DFT results

vdW-DF2 gives W(CO)6 adsorbed on the bare (111) facet of Ni (non-dissociative adsorption, θ = 1.20 nm⁻²) (remark: the same calculation in r2SCAN+rVV10 missed its lab check; at best metastable, as a reacted form is lower in r2SCAN+rVV10) an E_ad (negative values indicate attraction to the surface) of -0.40 eV.
optB88-vdW//rev-vdW-DF2 gives SiCl4 adsorbed on Si-terminated MnP-type RhSi(011) (axes b < a < c) precovered with 3.8 CH2CHCH2 per nm² (surface cell area 1.58 nm²) (remark: the same calculation in rev-vdW-DF2 missed its lab check on clean surfaces; the layer rearranges into a lower form than its reference) an adsorption energy, with more negative values meaning stronger binding of -0.49 eV and a ΔΔE_ads vs. clean surface (positive = weaker binding) of 0.06 eV.
r2SCAN+rVV10//rev-vdW-DF2 gives Al(N(CH3)2)3 adsorbed on Al-terminated RuAl(100) precovered with 11.2 F per nm² (surface cell area 1.61 nm²) (remark: the same calculation in rev-vdW-DF2 missed its lab check on clean surfaces; the layer rearranges into a higher form than its reference, and a lower one may exist; the search may have missed a lower arrangement of the layer) an adsorption energy, with more negative values meaning stronger binding of -3.62 eV.
r2SCAN+rVV10//rev-vdW-DF2 predicts that H2/IrSi(011) (b < a < c setting, Si-terminated) with 7.6 Si/nm² preadsorbed (surface cell area 1.57 nm²) (remark: the same calculation in rev-vdW-DF2 missed its lab check on clean surfaces) has an adsorption energy, with more negative values meaning stronger binding of -0.08 eV and a ΔΔE_ads vs. clean surface (positive = weaker binding) of -0.01 eV.
RPBE//rev-vdW-DF2 gives Al(N(CH3)2)2(CH3) adsorbed on Al-terminated D023-ZrAl3(110) (remark: the same calculation in rev-vdW-DF2 missed its lab check) an adsorption energy, with more negative values meaning stronger binding of -1.31 eV and a ΔE_form (ref. Al(s), CH4(g), NH3(g), H2(g)) of 3.61 eV.
RPBE-D3//r2SCAN+rVV10 gives hexafluoroacetylacetone (enol) adsorbed on α-cristobalite SiO2(101) with 4.9 F per nm² (non-dissociative adsorption, θ = 0.61 nm⁻²) (remark: not checked against measurements) an E_ad (negative values indicate attraction to the surface) of -0.38 eV.
HSE06-D3//r2SCAN+rVV10 predicts that Ti(OiPr)4 adsorbed on fluorinated monoclinic ZrO2(-111), with 18.0 F per nm² (non-dissociative adsorption, θ = 0.56 nm⁻²) (remark: not checked against measurements; the surface is metastable, as it has a lower form; a bond of the surface opens) has an E_ad (negative values indicate attraction to the surface) of -2.44 eV.
HSE06-D3//r2SCAN+rVV10 predicts that adsorbed BF3 on fluorinated bixbyite-phase Y2O3(111) with a bridging F density of 3.1 nm⁻² (non-dissociative adsorption, θ = 0.52 nm⁻²) (remark: not checked against measurements) has an E_ad (negative values indicate attraction to the surface) of -2.77 eV.
RPBE-D3//r2SCAN+rVV10 predicts that CH4 adsorbed on Si(100)-(2×1), with one Br on each dimer atom (coverage 0.85 per nm², intact) (remark: not checked against measurements) has an E_ad (negative values indicate attraction to the surface) of -0.13 eV.
rev-vdW-DF2//r2SCAN+rVV10 predicts that AlMe2(OiPr) adsorbed on hydroxylated wurtzite ZnO(0001), with 5.6 bridging OH per nm² (non-dissociative adsorption, θ = 0.92 nm⁻²) (remark: not checked against measurements; the slab has an unscreened polarization field; counts from the monomer, though the vapour can be largely dimers; a bond of the surface opens) has an E_ad (negative values indicate attraction to the surface) of -2.49 eV.
RPBE-D3//r2SCAN+rVV10 predicts that ZrCp(NMe2)3 adsorbed on fluorinated rutile SnO2(110), with 4.7 terminal F and 4.7 bridging F per nm² (coverage 0.78 per nm², intact) (remark: not checked against measurements; the gap nearly closes, so it's sensitive to the cell and method; a lower structure may have been missed; depends on the slab's thickness; at best metastable, as a reacted form is lower in r2SCAN+rVV10) has an E_ad (negative values indicate attraction to the surface) of -2.10 eV.
r2SCAN+rVV10//rev-vdW-DF2 gives Ni(Me-amd)2 adsorbed on Al/Ni-terminated NiAl(110) precovered with 7.3 CH3 per nm² (1.64 nm² cell, Me-amd: N,N'-dimethylacetamidinate) (remark: the same calculation in rev-vdW-DF2 missed its lab check on clean surfaces; the surface itself rearranges; a bond is so stretched that an adsorbate may be little more than its pieces; the layer rearranges into a higher form than its reference, and a lower one may exist) an adsorption energy, with more negative values meaning stronger binding of -1.33 eV and a ΔΔE_ads vs. clean surface (positive = weaker binding) of 2.12 eV.
r2SCAN+rVV10 predicts that CF4 adsorbed on a free monolayer of WS2 (coverage 0.72 per nm², intact) (remark: not checked against measurements) has an E_ad (negative values indicate attraction to the surface) of -0.19 eV.
rev-vdW-DF2 gives Ti(CH3)2Cp2 adsorbed on Si-terminated C54-TiSi2(111) precovered with 8.8 Cl per nm² (1.82 nm² cell) (remark: this method missed its lab check on clean surfaces; the surface itself rearranges; the layer rearranges into a lower form than its reference; may include a further rebuilding of the surface) an adsorption energy, with more negative values meaning stronger binding of -0.78 eV.
HSE06-D3//r2SCAN+rVV10 predicts that Hf(NMe2)4 adsorbed on bare rutile GeO2(110) (non-dissociative adsorption, θ = 0.93 nm⁻²) (remark: not checked against measurements; depends on the slab's thickness; at best metastable, as a reacted form is lower in r2SCAN+rVV10) has an E_ad (negative values indicate attraction to the surface) of -2.20 eV.
r2SCAN+rVV10//rev-vdW-DF2 predicts that MoO2(acac)2 on O-precovered Mo(321) (7.8 O per nm²) (1.67 nm² cell, acac: acetylacetonate) (remark: the same calculation in rev-vdW-DF2 missed its lab check on clean surfaces) has an adsorption energy, with more negative values meaning stronger binding of -4.34 eV.
optB88-vdW//rev-vdW-DF2 gives CO adsorbed on Si-terminated PtSi(011) (axes b < a < c) precovered with 15.8 Si per nm² (1.58 nm² cell) (remark: the same calculation in rev-vdW-DF2 missed its lab check on clean surfaces; the surface itself rearranges; the search may have missed a lower arrangement of the layer) an adsorption energy, with more negative values meaning stronger binding of -1.01 eV and a ΔΔE_ads vs. clean surface (positive = weaker binding) of -0.40 eV.
RPBE-D3//r2SCAN+rVV10 gives TaCl5 adsorbate on an unpassivated Si0.5Ge0.5(100) substrate, p(2×2) buckled-dimer reconstruction (non-dissociative adsorption, θ = 0.82 nm⁻²) (remark: the same calculation in r2SCAN+rVV10 missed its lab check; partly dissociated, with a bond stretched by over 18%; one random arrangement of the alloy) an E_ad (negative values indicate attraction to the surface) of -1.64 eV.
r2SCAN+rVV10//rev-vdW-DF2 predicts that the AlCl3/IrAl(110) adsorption system (Al/Ir-terminated, 3.9 Al/nm² preadsorbed) (surface cell area 1.02 nm²) (remark: the same calculation in rev-vdW-DF2 missed its lab check on clean surfaces; it may split as it lands) has an adsorption energy, with more negative values meaning stronger binding of -2.33 eV and a ΔΔE_ads vs. clean surface (positive = weaker binding) of -0.04 eV.
RPBE//rev-vdW-DF2 predicts that SiH3N(CH3)2 adsorbed on the Si-terminated Mo3Si(110) surface pre-covered by 8.9 Cl nm⁻² (surface cell area 1.35 nm²) (remark: the same calculation in rev-vdW-DF2 missed its lab check on clean surfaces) has an adsorption energy, with more negative values meaning stronger binding of 0.11 eV.
rev-vdW-DF2 gives CH2CHCHCH2_ads on iridium (100) (remark: this method missed its lab check) an adsorption energy, with more negative values meaning stronger binding of -3.05 eV and a formation energy w.r.t. CH4(g) + H2(g) of 1.72 eV.
rev-vdW-DF2 predicts that NO adsorbed on Ru(0001) precovered with 9.8 O per nm² (1.02 nm² cell) (remark: this method missed its lab check on clean surfaces) has an adsorption energy, with more negative values meaning stronger binding of -2.39 eV and a ΔΔE_ads vs. clean surface (positive = weaker binding) of 0.48 eV.
r2SCAN+rVV10//rev-vdW-DF2 gives RhCl(PF3)2 adsorbed on the Rh(111) surface precovered with 15.9 × 10^14 Zn atoms/cm² (surface cell area 1.57 nm²) (remark: the same calculation in rev-vdW-DF2 missed its lab check on clean surfaces; it may split as it lands; the slab's lower magnetic state isn't used) an adsorption energy, with more negative values meaning stronger binding of -2.92 eV and a ΔΔE_ads vs. clean surface (positive = weaker binding) of 0.94 eV.
optB88-vdW//rev-vdW-DF2 predicts that Co(iPr-dad)2 adsorbed on Si-terminated CoSi2(111) precovered with 2.0 N(CH3)2 per nm² (1.49 nm² cell, iPr-dad: 1,4-diisopropyl-1,4-diazabutadiene) (remark: the same calculation in rev-vdW-DF2 missed its lab check on clean surfaces) has an adsorption energy, with more negative values meaning stronger binding of -1.50 eV and a ΔΔE_ads vs. clean surface (positive = weaker binding) of 0.21 eV.